Computed values

Cl/Si(100)-(2×1) (1 ML, one Cl per dimer atom), surface Si atom (bonded to 3 Si, and to Si of the adsorbate; 1.9 Å below the adsorbate-free surface's top heavy atom) beside reacted SiF2 (turned into ClF2Si (with Cl from the slab, on Si)), at a coverage of 0.85/nm² / HSE06 ΔSCF on r2SCAN+rVV10 geometries (remark: its lab check passed, but had no case like this; other products may be lower) / core-level Si 2p3/2 binding energy (from the vacuum level of the adsorbate-free surface, calibrated to one measured line): 105.20 eV / core-level Si 2p3/2 binding-energy shift (relative to the substrate's own line): 0.13 eV